Crystal & Symmetry & Case & Theory & Remark & Surface formation energy [J/m^2] \\
\hline
Co2Pt3 & I4/mmm & (110) surface, 7.6 Å film & MACE-MPA-0 (machine-learned potential) & - & 2.08 \\
BaCa3Pd & P63/mmc & (10-10) surface, 7.0 Å film & vdW-DF2 & doubtful: it includes the strain energy of another functional's geometry & 0.35 \\
Ga$_{2}$AlBAs$_{4}$(010) surface & Cm & 7.7 Å thick film & optPBE-vdW & doubtful: it includes the strain energy of another functional's geometry & 0.65 \\
ScInAl & P-6m2 & (11-20) surface, 11.6 Å film & PET-OMat-S (machine-learned potential) & - & 0.81 \\
YZrBi & I4/mmm & (100) surface, 8.5 Å film & hybrid DFT (HSE06) & doubtful: it includes the strain energy of another functional's geometry & 1.30 \\
Ca$_{6}$NiSb$_{2}$(10$\bar{1}$0) surface & P$\bar{6}$2m & 21.4 Å thick film & DFT (LDA) & doubtful: it includes the strain energy of another functional's geometry & 0.64 \\
Ba$_{2}$Pt$_{6}$GeAs(11$\bar{2}$0) surface & R$\bar{3}$m & 6.7 Å thick film & HSEsol & doubtful: it includes the strain energy of another functional's geometry & 0.98 \\
millerite (nickel(II) sulfide) & - & (11$\bar{2}$0) surface, 4.7 Å thick film & DFT (r2SCAN) & - & 0.76 \\
Zr$_{2}$Co$_{2}$Au(100) surface & P4/mbm & 10.3 Å thick film & EAM (force field) & - & 1.73 \\
CuClI(100) surface & P$\bar{1}$ & 8.1 Å thick film & r²SCAN+D4+SOC & doubtful: it includes the strain energy of another functional's geometry & 0.34 \\
KCuS(001) surface & Pnma & 9.3 Å thick film & hybrid DFT (HSE06) & - & 0.38 \\
Ti$_{4}$SiC$_{2}$S(11$\bar{2}$0) surface & P$\bar{6}$m2 & 6.2 Å thick film & PET-OMAD-S (machine-learned potential) & - & 2.48 \\